Relaxed structures from a DFT study of Be on Al's site at the threading screw (c-type) dislocation in AlN (P63mc)

They can include metastable forms and reference structures, such as a clean host or a free molecule. Learned potentials proposed many of the starting structures, and made any amorphous part.

The defect in the dipole's cell (Al335BeN336, charge -1), relaxed in r2SCAN:
672
Lattice="17.0646 -18.8737 2.4891 20.2065 18.8737 -2.4891 0 0 9.9566" pbc="T T T"
N 26.643 11.68 -1.416
N 17.376 11.673 -1.333
N 15.841 14.329 -1.326
N 20.458 11.692 -1.206
N 23.551 11.691 -1.235
N 18.908 14.405 -1.106
N 22.004 14.402 -1.052
Al 14.23 9.89 -1.022
Al 26.671 9.874 -0.871
Al 15.803 7.223 -0.821
Al 17.352 9.885 -0.765
Al 15.795 12.544 -0.828
N 20.447 17.109 -0.803
Al 25.123 7.18 -0.743
Al 20.454 9.887 -0.653
Al 23.563 9.883 -0.689
Al 25.117 12.574 -0.674
Al 17.352 4.503 -0.552
Al 18.903 7.19 -0.644
Al 22.013 7.186 -0.618
Al 18.897 12.586 -0.627
Al 22.006 12.582 -0.575
Al 20.461 4.495 -0.461
Al 23.581 4.488 -0.516
Al 17.333 15.278 -0.526
Al 20.447 15.279 -0.395
Al 18.913 1.808 -0.225
Al 22.031 1.806 -0.214
N 31.214 1.875 -0.055
N 4.911 4.508 -0.109
Al 23.544 -0.877 0.12
Al 1.794 0.885 0.084
Al 4.892 0.883 0.088
Al 35.95 0.884 0.125
N 7.978 4.614 0.097
Al 14.126 -0.924 0.204
Al 32.755 0.933 0.238
N 9.332 2.073 0.172
N 32.832 4.52 0.203
Al 26.588 -0.884 0.311
Al 7.936 0.928 0.251
N 9.597 7.207 0.404
Al 15.774 -3.579 0.499
Al 25.092 -3.577 0.532
Al 6.45 3.597 0.481
N 11.155 9.892 0.546
N 11.069 -4.501 0.604
N 11.158 4.503 0.591
N 29.791 -4.504 0.664
Al 29.705 -1.452 0.743
Al 11.063 1.498 0.673
N 29.701 4.485 0.672
Al 12.669 -3.53 0.827
Al 7.978 6.35 0.809
N 12.709 7.204 0.762
Al 26.605 -6.335 0.896
Al 28.085 -3.752 0.947
Al 31.302 3.514 0.887
Al 9.446 3.771 0.883
N 28.187 7.184 0.881
N 14.258 9.9 0.88
N 12.873 1.96 1.043
N 26.634 9.873 1.028
N 7.977 -4.488 1.058
N 31.506 -1.949 1.09
N 26.63 4.467 1.125
N 14.282 4.553 1.101
N 15.817 7.211 1.08
N 17.361 9.902 1.134
N 15.802 12.607 1.067
Al 11.131 -6.288 1.181
N 9.559 -1.741 1.225
N 28.224 1.693 1.248
Al 11.117 6.305 1.169
N 25.088 7.178 1.154
N 20.451 9.895 1.248
N 23.544 9.891 1.212
N 25.091 12.593 1.228
Al 9.571 -8.995 1.32
Al 29.741 -6.292 1.269
N 4.899 -4.477 1.347
N 17.348 4.473 1.348
Al 29.772 6.254 1.282
N 18.902 7.183 1.256
N 21.996 7.182 1.283
Al 12.672 9 1.319
N 18.903 12.609 1.273
N 21.998 12.601 1.325
N 20.446 4.472 1.44
N 23.546 4.472 1.386
N 17.343 15.316 1.365
Al 9.564 -3.623 1.515
N 6.426 -1.776 1.529
Al 28.221 8.967 1.468
Al 14.219 11.694 1.472
N 20.445 15.304 1.503
Al 8.015 -6.305 1.553
Al 31.325 -3.663 1.625
N 34.401 -1.744 1.619
N 15.774 1.748 1.584
N 25.086 1.769 1.577
Al 28.204 3.558 1.615
Al 12.705 3.681 1.561
Al 14.237 6.345 1.578
Al 26.668 6.271 1.644
Al 15.787 9.009 1.622
N 3.346 -1.77 1.666
N 18.887 1.767 1.676
N 21.997 1.768 1.687
Al 25.108 8.971 1.72
Al 26.652 11.644 1.667
Al 17.334 11.695 1.745
Al 15.749 14.405 1.726
Al 17.337 6.297 1.816
Al 18.893 8.99 1.801
Al 22.002 8.985 1.836
Al 23.554 11.678 1.842
Al 6.466 -3.612 1.917
Al 15.777 3.607 1.919
Al 20.449 6.29 1.916
Al 23.559 6.286 1.865
Al 20.443 11.687 1.869
N 17.31 -0.93 1.997
N 20.434 -0.924 1.989
N 23.541 -0.929 2.025
N 1.791 0.926 1.985
N 4.896 0.93 1.994
N 35.94 0.935 2.021
Al 25.118 3.602 1.972
Al 18.873 14.389 1.969
Al 21.995 14.378 2.024
Al 3.354 -3.602 2.074
N 14.101 -0.976 2.125
N 7.941 0.941 2.116
Al 18.891 3.6 2.08
Al 22.005 3.598 2.096
Al 7.878 -0.887 2.226
N 26.594 -0.917 2.179
Al 32.765 -0.93 2.237
Al 10.67 -0.721 2.203
Al 14.143 0.946 2.191
N 32.736 0.977 2.156
N 18.865 -14.375 2.328
N 18.877 -3.609 2.266
N 21.993 -3.609 2.285
Al 4.887 -0.912 2.335
Al 17.326 0.91 2.341
Al 26.55 0.928 2.339
Al 20.424 17.072 2.267
N 15.743 -14.371 2.416
N 20.433 -6.292 2.444
N 15.756 -3.618 2.395
N 25.106 -3.612 2.437
Al 1.79 -0.908 2.371
Al 35.944 -0.904 2.365
Al 29.206 0.688 2.366
Al 20.445 0.911 2.376
Al 23.552 0.914 2.371
N 10.968 0.996 2.432
N 6.47 3.622 2.387
N 17.314 -11.686 2.512
N 20.425 -11.677 2.485
N 18.875 -8.987 2.522
N 17.321 -6.297 2.496
N 23.548 -6.297 2.542
N 29.63 -1.022 2.537
N 23.522 -11.646 2.606
N 15.767 -8.999 2.633
N 21.982 -8.975 2.556
N 14.2 -11.671 2.69
N 25.099 -8.994 2.738
N 14.209 -6.338 2.694
N 12.64 -3.681 2.733
Al 15.75 -1.768 2.734
Al 18.881 -1.778 2.671
Al 21.994 -1.776 2.692
Al 3.344 1.782 2.671
N 9.551 3.696 2.743
N 8.023 6.327 2.709
N 26.646 -6.325 2.795
N 28.177 -3.705 2.805
Al 25.083 -1.769 2.823
Al 6.429 1.786 2.774
Al 34.363 1.768 2.768
N 31.273 3.673 2.793
Al 17.31 -15.294 2.868
Al 20.416 -15.295 2.853
N 12.64 -8.992 2.887
Al 20.437 -4.473 2.92
Al 14.201 -15.295 3.031
Al 18.873 -12.596 3.031
N 11.07 -11.681 2.994
Al 17.334 -4.477 2.972
Al 23.541 -4.473 3.007
Al 9.49 1.85 3.047
Al 4.903 4.486 2.967
Al 15.768 -12.597 3.13
Al 21.968 -12.586 3.08
Al 17.333 -9.898 3.145
Al 20.427 -9.885 3.109
Al 18.885 -7.181 3.074
Al 21.98 -7.171 3.103
N 11.083 -6.303 3.083
Al 28.122 -1.864 3.11
N 11.158 6.279 3.07
Al 23.514 -9.868 3.226
N 9.532 -8.992 3.219
Al 15.792 -7.204 3.196
N 29.777 -6.279 3.17
Al 14.246 -4.539 3.18
Al 7.974 4.524 3.228
Al 32.87 4.524 3.241
N 29.725 6.276 3.183
N 12.71 8.975 3.22
Al 14.228 -9.891 3.325
Al 25.071 -7.194 3.284
Al 26.603 -4.517 3.297
Al 12.73 -1.959 3.319
Al 12.665 -12.587 3.374
N 9.423 -3.726 3.384
Al 31.293 1.951 3.392
N 28.189 8.979 3.368
N 14.263 11.679 3.37
Al 26.633 -9.874 3.477
Al 12.678 -7.205 3.479
N 7.955 -6.332 3.454
N 31.285 -3.515 3.521
N 12.673 3.526 3.46
N 28.056 3.62 3.474
N 14.25 6.274 3.472
N 26.61 6.298 3.544
Al 9.565 7.196 3.475
N 15.808 8.979 3.52
Al 11.117 -9.906 3.624
Al 28.186 -7.183 3.586
N 25.082 8.984 3.621
Al 11.125 9.894 3.626
N 17.363 11.686 3.641
N 26.634 11.665 3.568
N 15.826 14.396 3.61
Al 11.101 -4.516 3.669
Al 11.074 4.498 3.688
Al 29.695 4.458 3.749
N 17.349 6.27 3.715
N 18.904 8.978 3.7
N 21.996 8.983 3.737
N 23.548 11.695 3.743
Al 9.565 -7.215 3.839
Al 29.698 -4.488 3.767
N 6.426 -3.578 3.827
N 10.964 -1.376 3.801
N 15.79 3.564 3.81
N 20.444 6.273 3.816
N 23.532 6.274 3.767
N 20.454 11.692 3.771
N 29.553 1.387 3.895
N 25.059 3.567 3.875
Al 12.664 7.194 3.851
Al 28.211 7.179 3.949
N 18.906 14.4 3.871
N 22.006 14.403 3.926
N 3.336 -3.573 3.974
N 18.888 3.573 3.978
N 21.982 3.571 3.995
Al 14.227 9.89 3.958
N 7.901 -0.87 4.073
N 32.738 -0.861 4.149
N 14.135 0.867 4.106
Al 26.662 9.866 4.11
Al 15.785 12.586 4.125
Al 7.965 -4.598 4.173
Al 9.286 -2.057 4.208
N 4.875 -0.878 4.235
N 17.318 0.877 4.234
N 26.614 0.882 4.162
Al 14.203 4.49 4.154
Al 26.635 4.52 4.237
Al 15.779 7.194 4.156
Al 25.101 7.195 4.235
Al 17.339 9.887 4.208
N 20.462 17.107 4.169
Al 31.02 -1.718 4.283
N 1.784 -0.879 4.27
N 35.934 -0.873 4.258
N 20.439 0.881 4.274
N 23.543 0.879 4.269
Al 12.478 1.771 4.268
Be 27.908 2.002 4.349
Al 18.888 7.189 4.331
Al 20.447 9.887 4.324
Al 23.555 9.888 4.289
Al 25.116 12.577 4.304
Al 4.896 -4.506 4.424
Al 17.32 4.494 4.423
Al 21.999 7.19 4.361
Al 18.894 12.583 4.35
Al 22.004 12.584 4.403
Al 17.339 15.272 4.449
Al 20.44 4.495 4.517
Al 23.548 4.493 4.466
N 15.814 -1.823 4.63
N 18.906 -1.808 4.571
N 22.025 -1.805 4.593
Al 34.322 -1.79 4.638
N 3.374 1.809 4.572
Al 15.719 1.803 4.604
Al 20.451 15.277 4.579
Al 3.336 -1.808 4.75
Al 6.426 -1.811 4.664
N 25.171 -1.801 4.722
N 6.512 1.808 4.676
Al 18.877 1.806 4.745
Al 25.126 1.803 4.713
N 34.433 1.829 4.665
N 17.309 -15.259 4.769
N 20.423 -15.261 4.753
N 20.453 -4.494 4.821
Al 22.002 1.805 4.768
N 14.188 -15.254 4.926
N 18.877 -12.576 4.931
N 17.34 -4.504 4.872
N 23.579 -4.494 4.911
N 9.691 1.857 4.904
N 4.936 4.499 4.87
N 15.76 -12.573 5.03
N 21.985 -12.569 4.982
N 17.331 -9.894 5.045
N 20.438 -9.881 5.011
N 18.89 -7.191 4.975
N 22.002 -7.182 5.004
N 28.35 -1.867 4.962
N 23.544 -9.873 5.126
N 15.792 -7.225 5.095
N 14.271 -4.614 5.077
Al 17.36 -0.882 5.069
Al 20.462 -0.881 5.066
Al 23.587 -0.872 5.11
Al 1.809 0.885 5.061
Al 4.927 0.88 5.077
Al 35.976 0.888 5.09
N 8.055 4.515 5.119
N 32.904 4.623 5.137
Al 17.297 -17.09 5.171
N 14.21 -9.877 5.224
N 25.114 -7.2 5.182
N 26.692 -4.516 5.189
N 12.917 -2.073 5.152
Al 14.314 -0.929 5.23
Al 26.795 -0.869 5.211
Al 8.123 0.922 5.18
N 31.527 2.086 5.222
N 12.647 -12.54 5.265
Al 18.9 -3.575 5.345
Al 32.919 0.94 5.266
Al 18.867 -14.395 5.405
N 26.669 -9.887 5.376
N 12.65 -7.207 5.382
Al 22.008 -3.571 5.362
N 9.61 7.195 5.373
Al 15.76 -14.397 5.495
N 11.087 -9.895 5.524
N 28.237 -7.201 5.485
Al 20.442 -6.272 5.523
Al 15.799 -3.596 5.46
Al 25.118 -3.561 5.527
Al 6.474 3.58 5.475
N 11.157 9.884 5.525
Al 17.328 -11.698 5.59
Al 20.424 -11.686 5.562
Al 18.885 -8.984 5.598
Al 21.98 -8.971 5.637
Al 17.345 -6.285 5.57
Al 23.546 -6.269 5.623
N 11.091 -4.503 5.569
N 11.178 4.5 5.582
N 29.716 4.51 5.646
Al 23.513 -11.668 5.694
Al 15.795 -9.004 5.713
N 9.537 -7.204 5.74
N 29.807 -4.502 5.661
Al 11.186 -1.501 5.652
Al 29.739 1.542 5.695
N 12.705 7.19 5.749
Al 14.227 -11.68 5.761
Al 25.083 -8.982 5.817
Al 14.269 -6.35 5.786
Al 9.578 3.528 5.804
Al 8.017 6.295 5.78
Al 26.645 -6.285 5.867
Al 12.802 -3.772 5.862
Al 28.21 -3.515 5.88
Al 31.427 3.779 5.918
N 28.181 7.209 5.851
N 14.261 9.882 5.857
Al 12.674 -9.002 5.963
N 9.375 -1.96 6.021
N 27.962 1.966 6.03
N 14.27 4.486 6.037
N 26.642 9.9 6.01
N 15.843 12.548 6.027
Al 11.109 -11.7 6.077
Al 11.129 -6.306 6.146
N 7.965 -4.553 6.078
N 26.591 4.556 6.144
N 15.811 7.188 6.052
N 25.076 7.211 6.137
N 17.368 9.877 6.107
N 12.688 1.74 6.203
Al 11.114 6.285 6.159
Al 29.769 6.293 6.246
N 18.904 7.177 6.233
N 20.455 9.892 6.226
N 23.544 9.904 6.19
N 25.103 12.606 6.203
Al 9.57 -9.003 6.295
Al 29.738 -6.276 6.26
N 4.899 -4.472 6.325
N 31.302 -1.713 6.254
N 17.348 4.476 6.326
N 21.995 7.185 6.262
Al 12.675 8.989 6.297
N 18.916 12.596 6.253
N 22.006 12.603 6.303
N 20.448 4.472 6.419
N 23.539 4.474 6.367
Al 28.226 8.989 6.446
Al 14.237 11.674 6.439
N 17.381 15.299 6.36
Al 9.543 -3.682 6.539
Al 31.303 -3.59 6.547
N 34.445 -1.771 6.542
N 15.823 1.775 6.508
Al 12.683 3.621 6.493
Al 14.232 6.301 6.532
N 20.469 15.303 6.479
Al 8.01 -6.346 6.555
N 6.475 -1.748 6.561
N 18.903 1.77 6.647
N 25.105 1.752 6.611
Al 28.163 3.658 6.572
Al 26.655 6.331 6.637
Al 15.788 8.99 6.594
Al 26.675 11.681 6.645
N 3.363 -1.767 6.651
N 22.006 1.766 6.67
Al 25.109 8.997 6.702
Al 17.358 11.659 6.722
Al 15.838 14.293 6.726
Al 17.339 6.295 6.794
Al 23.56 6.291 6.843
Al 18.901 8.98 6.778
Al 22.007 8.987 6.814
Al 20.456 11.682 6.849
Al 23.564 11.688 6.821
Al 6.472 -3.607 6.896
Al 15.783 3.61 6.896
Al 25.117 3.603 6.946
Al 20.451 6.289 6.894
Al 18.908 14.375 6.95
N 17.354 -0.93 6.975
N 20.461 -0.924 6.968
N 23.585 -0.93 7.007
N 1.818 0.926 6.962
N 4.94 0.931 6.973
N 35.985 0.934 6.995
Al 22.015 14.379 7.003
N 17.322 -17.06 7.07
Al 3.359 -3.6 7.055
N 26.801 -0.974 7.143
N 14.308 -0.941 7.096
N 32.939 0.944 7.132
N 8.148 0.976 7.101
Al 18.896 3.601 7.055
Al 22.008 3.597 7.076
N 18.893 -3.61 7.245
Al 8.108 -0.947 7.168
Al 32.983 -0.882 7.235
Al 30.199 -0.675 7.234
Al 11.581 0.718 7.183
Al 14.372 0.886 7.206
Al 26.759 0.966 7.194
N 18.879 -14.375 7.306
N 22.008 -3.61 7.262
Al 1.809 -0.908 7.349
Al 4.926 -0.91 7.317
Al 35.98 -0.906 7.336
Al 17.363 0.912 7.316
Al 20.469 17.069 7.252
N 15.764 -14.363 7.395
N 20.442 -6.294 7.423
N 15.78 -3.62 7.367
N 25.129 -3.611 7.424
N 11.28 -0.997 7.411
Al 20.461 0.911 7.354
Al 23.576 0.913 7.351
N 6.491 3.618 7.371
N 17.325 -11.682 7.49
N 20.437 -11.682 7.464
N 18.882 -8.988 7.5
N 21.992 -8.983 7.536
N 17.332 -6.299 7.471
N 23.557 -6.295 7.523
N 29.878 1.039 7.477
N 23.546 -11.676 7.59
N 15.777 -8.988 7.612
Al 3.371 1.782 7.646
N 14.223 -11.64 7.661
N 25.106 -9 7.714
N 14.226 -6.324 7.687
N 12.697 -3.696 7.722
Al 18.908 -1.779 7.653
Al 22.021 -1.777 7.665
Al 6.501 1.767 7.71
N 9.608 3.68 7.71
N 8.036 6.336 7.672
Al 17.324 -15.293 7.847
Al 20.431 -15.296 7.83
N 26.665 -6.333 7.759
N 28.24 -3.671 7.787
Al 15.821 -1.785 7.754
Al 25.16 -1.752 7.753
Al 34.446 1.788 7.788
N 31.339 3.719 7.773
N 12.645 -8.98 7.864
Al 17.348 -4.482 7.947
Al 20.45 -4.475 7.898
Al 4.914 4.478 7.948
Al 14.219 -15.277 7.992
Al 18.881 -12.596 8.009
N 11.083 -11.663 7.98
N 11.088 -6.276 8.048
Al 23.555 -4.469 7.989
Al 12.759 -1.851 8.027
Al 15.779 -12.587 8.105
Al 21.98 -12.595 8.062
Al 17.339 -9.894 8.124
Al 20.434 -9.888 8.088
Al 18.892 -7.183 8.052
Al 21.989 -7.176 8.081
Al 31.39 1.87 8.055
N 11.162 6.299 8.061
N 29.736 6.284 8.146
Al 23.527 -9.885 8.202
N 9.536 -8.969 8.197
Al 15.804 -7.198 8.183
N 29.784 -6.3 8.161
Al 14.275 -4.522 8.207
Al 26.637 -4.525 8.227
Al 8.002 4.537 8.157
N 12.712 8.985 8.197
Al 14.239 -9.871 8.305
Al 25.082 -7.197 8.254
Al 9.519 1.956 8.296
Al 32.91 4.525 8.269
N 28.194 8.979 8.347
N 14.268 11.673 8.34
Al 12.704 -12.528 8.359
N 31.446 -3.713 8.42
N 9.574 -3.525 8.438
Al 28.156 -1.936 8.361
N 12.825 3.724 8.363
N 14.291 6.329 8.433
Al 26.636 -9.887 8.453
Al 12.682 -7.192 8.452
N 7.996 -6.272 8.45
N 28.218 3.52 8.482
N 26.648 6.272 8.535
Al 9.566 7.199 8.458
N 15.821 8.995 8.496
Al 11.121 -9.885 8.603
Al 28.19 -7.191 8.569
Al 11.146 4.512 8.648
N 25.095 8.978 8.601
Al 11.123 9.888 8.603
Al 11.173 -4.498 8.666
Al 29.775 -4.502 8.722
Al 29.805 4.487 8.732
N 17.363 6.278 8.697
N 23.549 6.27 8.742
N 18.914 8.975 8.68
N 22.003 8.981 8.715
Al 9.583 -7.193 8.829
N 6.458 -3.563 8.787
N 29.915 -1.34 8.836
N 11.285 1.375 8.779
N 15.821 3.577 8.806
N 25.106 3.564 8.839
N 20.457 6.272 8.795
Al 12.68 7.207 8.818
Al 28.232 7.18 8.94
N 3.359 -3.572 8.954
N 18.911 3.573 8.955
N 22.007 3.571 8.975
Al 8.045 -4.491 9.132
N 8.115 -0.866 9.084
N 32.977 -0.867 9.085
N 14.348 0.87 9.053
N 26.763 0.866 9.116
Al 31.583 -2.037 9.233
Al 9.772 -1.772 9.246
N 1.818 -0.879 9.248
N 4.933 -0.876 9.21
N 35.999 -0.874 9.237
N 17.374 0.878 9.216
N 23.583 0.879 9.245
Al 12.963 2.055 9.187
Al 26.706 4.472 9.198
Al 14.283 4.595 9.153
N 20.465 0.881 9.253
Al 28.451 1.748 9.266
Al 4.928 -4.494 9.4
N 3.348 1.811 9.546
Al 6.532 -1.804 9.581
N 18.877 -1.806 9.554
N 21.995 -1.808 9.565
N 6.437 1.825 9.606
Al 15.823 1.809 9.645
Al 25.195 1.8 9.625
N 17.323 -15.258 9.748
N 20.436 -15.261 9.73
Al 3.378 -1.806 9.721
N 15.737 -1.807 9.656
N 25.094 -1.812 9.654
Al 34.444 -1.802 9.679
N 34.376 1.814 9.688
N 20.437 -4.493 9.799
N 14.211 -15.248 9.898
N 18.879 -12.574 9.91
N 17.315 -4.496 9.85
N 23.553 -4.5 9.889
N 12.555 -1.856 9.885
N 15.766 -12.566 10.006
N 21.989 -12.576 9.961
N 17.325 -9.884 10.024
N 20.434 -9.881 9.989
N 18.879 -7.187 9.954
N 21.991 -7.186 9.981
Al 20.442 -0.881 10.044
N 23.538 -9.88 10.1
N 15.768 -7.194 10.08
N 26.616 -4.608 10.123
N 14.193 -4.514 10.098
Al 17.323 -0.879 10.058
Al 17.326 -17.09 10.152
N 14.21 -9.869 10.204
N 25.09 -7.226 10.153
N 27.98 -2.053 10.202
N 12.666 -12.539 10.259
Al 18.883 -3.574 10.322
Al 21.991 -3.572 10.341
Al 18.877 -14.394 10.383
N 26.665 -9.888 10.355
N 12.637 -7.195 10.351
Al 15.774 -14.388 10.47
Al 20.427 -11.687 10.54
N 11.089 -9.886 10.501
N 28.223 -7.206 10.472
Al 20.433 -6.271 10.5
Al 17.33 -11.69 10.568
Al 18.881 -8.981 10.577
Al 21.976 -8.973 10.612
Al 17.334 -6.276 10.553
Al 23.534 -6.277 10.597
Al 14.238 -11.67 10.749
Al 23.517 -11.672 10.663
Al 15.787 -8.985 10.693
N 9.541 -7.194 10.727
Al 25.072 -8.996 10.794
Al 14.229 -6.295 10.759
Al 12.674 -8.988 10.942
Al 11.12 -11.689 11.052
N 17.3 -17.062 12.053
